crystal  case  functional  shortest Ru-Cu distance from the solute [Å]  Bader charge of the Ru solute [e]  Hirshfeld magnetic moment of the Ru solute [μB]  Voronoi volume of the Ru solute [Å³]
Ru at the Σ13 (431)[-111] symmetric tilt grain boundary in fcc Cu  most stable site, one solute atom per 0.98 nm²  r²SCAN  2.52  -0.13  0.58  13.9